Computed values

According to r2SCAN meta-GGA, cubic PSn has an energy of formation of 0.00 eV/atom.
At the r2SCAN meta-GGA level, LiMgPd [P4/nmm, no. 129] shows an energy of formation of -0.39 eV/atom.
At the r2SCAN meta-GGA level, C7O21Pb6Sn [P1, no. 1] (spin polarisation off) shows an energy of formation of -1.46 eV/atom.
At the r2SCAN meta-GGA level, C4Ti3Zr [Pm-3m, no. 221] shows an energy of formation of -0.90 eV/atom.
According to r2SCAN meta-GGA, LuS3Y [Cmcm, no. 63] has an energy of formation of -2.35 eV/atom.
At the DFT (PBEsol) level, HgPd2Zn [I4/mmm, no. 139] shows an energy of formation of -0.37 eV/atom.
In the lab, Hg2Br2 (I4/mmm) shows a formation enthalpy of -49.42 kcal/mol (298 K). At the r²SCAN+rVV10 level, BrHg [P-3m1, no. 164] shows an energy of formation of -0.42 eV/atom.
At the r²SCAN+D4 level, Bi2Cl3O3Y [Pmmn, no. 59] shows an energy of formation of -2.16 eV/atom.
According to r2SCAN meta-GGA, HfLiRbSe3 [Cmcm, no. 63] has an energy of formation of -1.56 eV/atom.
At the HSE06 hybrid DFT level, CuScTe2 [P3m1, no. 156] shows an energy of formation of -0.96 eV/atom.
According to r2SCAN meta-GGA, CaCoH6K [F-43m, no. 216] has an energy of formation of -0.43 eV/atom.
At the DFT (PBEsol) level, HfP2 [P4/nmm] shows an energy of formation of -1.01 eV/atom.